Computed values

Compound; Symmetry; Functional; Bulk modulus B [GPa]
Mg2Pt4Si3; Cmce, #64; r2SCAN; 167